r²SCAN ΔSCF on r²SCAN+rVV10 geometries predicts that a surface Al atom (bonded to H and 3 O; 0.6 Å above the adsorbate-free surface's top heavy atom) beside reacted SiH3(NEt2) (split into C4H12NSi (on Al and O) and H (on Al)) on pristine (0001) facet of α-phase Al2O3 (adsorbed at an areal density of 0.73/nm²) (remark: its lab check passed, but had no case like this; other products may be lower) has a core-level Al 2p3/2 binding-energy shift (relative to the substrate's own line) of -0.52 eV, an initial-state part of the Al 2p3/2 shift (relative to the substrate's own line) of -0.79 eV and a final-state (screening) part of the Al 2p3/2 shift (relative to the substrate's own line) of 0.27 eV. PBEsol ΔSCF on r²SCAN+rVV10 geometries gives an Al atom (bonded to 3 C, and to N of the surface) of intact adsorbed AlEt3 on NH2/NH-terminated a-Si3N4 (4.3 NH2 nm⁻², 4.3 NH nm⁻²) (adsorbed at an areal density of 0.86/nm²) (remark: not checked against measurements; one small patch, and a learned potential made the glass; the surface is metastable, as it has a lower form) a core-level Al 2p3/2 binding-energy shift (relative to Al bonded to 3 C in gaseous AlEt3) of -3.22 eV. HSE06 ΔSCF on r²SCAN+rVV10 geometries gives an Al atom (in C4H10AlO4; bonded to 2 O, and to 2 O of the surface) of the adsorbed product of the step O-AlMe(OiPr)* + O3 → O-Al(OiPr)(OOOMe)* (earlier: AlMe2(OiPr) monomer binds at O-H and loses Me as CH4) on SiO2(101) (α-cristobalite, single SiOH: 4.9 nm⁻²) (adsorbed at an areal density of 0.61/nm²) (remark: not checked against measurements; the product may have lower forms) a core-level Al 2p3/2 binding-energy shift (relative to Al bonded to O and 2 C in gaseous AlMe2(OiPr)) of 0.85 eV. PBEsol ΔSCF on r²SCAN+rVV10 geometries predicts that a surface Al atom (bonded to 3 N and 2 F; 1.7 Å below the surface's top heavy atom; one of 3 alike) of F/AlN(0001) at θ = 0.75 F per surface Al (remark: its lab check passed, but had no case like this; the slab has an unscreened polarization field; the slab's own field lowers the top's lines by roughly 0.55 eV against the substrate's) has a core-level Al 2p3/2 binding-energy shift (relative to the substrate's own line) of 1.20 eV. RPBE ΔSCF on r²SCAN+rVV10 geometries gives a surface Al atom (bonded to 6 Ni and 4 Al, and to O of the adsorbate; level with the adsorbate-free surface's top heavy atom; one of 2 alike) beside reacted N2O (split into N2 (on Ni) and O (on Al and Ni)) on bare NiAl(110) (coverage 1.08 per nm²) (remark: its lab check passed, but had no case like this; other products may be lower) a core-level Al 2p3/2 binding-energy shift (relative to the substrate's own line) of 0.34 eV. HSE06 ΔSCF on r²SCAN+rVV10 geometries predicts that an Al atom (bonded to O and 2 C) of gaseous isopropoxodimethylaluminium (AlMe2(OiPr)) (isolated molecule) (remark: its lab check passed, but lacked some of these elements) has a core-level Al 2p3/2 binding-energy shift (relative to Al bonded to 3 Cl in gaseous AlCl3) of -3.21 eV. PBEsol ΔSCF on r²SCAN+rVV10 geometries gives a surface Al atom (bonded to 6 Ru and 3 Al, and to 2 C and Ru of the adsorbate; 0.1 Å below the adsorbate-free surface's top heavy atom) beside intact adsorbed tricarbonyl(2,3-dimethylbutadiene)ruthenium on bare RuAl (110) substrate (adsorbed at an areal density of 1.00/nm²) (remark: its lab check passed, but had no case like this; at best metastable, as a reacted form is lower) a core-level Al 2p3/2 binding-energy shift (relative to the substrate's own line) of 0.72 eV. r²SCAN ΔSCF on r²SCAN+rVV10 geometries predicts that an Al atom (bonded to 3 C, and to 2 O of the surface) of intact adsorbed AlMe3 on OH-terminated m-HfO2(-111) (terminal OH: 2.3 nm⁻², bridging OH: 2.3 nm⁻²) (adsorbed at an areal density of 0.76/nm²) (remark: not checked against measurements) has a core-level Al 2p3/2 binding-energy shift (relative to Al bonded to 3 C in gaseous AlMe3) of -1.09 eV, an initial-state part of the Al 2p3/2 shift (relative to Al bonded to 3 C in gaseous AlMe3) of 0.46 eV and a final-state (screening) part of the Al 2p3/2 shift (relative to Al bonded to 3 C in gaseous AlMe3) of -1.55 eV.